DFT results

With r2SCAN, we obtain for As_Ga near the interface of Al$_{2}$O$_{3}$-capped, cation-terminated In$_{0.5}$Ga$_{0.5}$As(001) (3.1 Å from interface 1 into the In$_{0.5}$Ga$_{0.5}$As, whose upper (001) face is cation-terminated and abuts Al$_{2}$O$_{3}$) (remark: one site in one model; one charge is only metastable; the defect moves or rebonds away from this site; the same calculation in HSE06 missed its lab check) a transition level above valence band of In0.5Ga0.5As (+1/0) of 0.26 eV.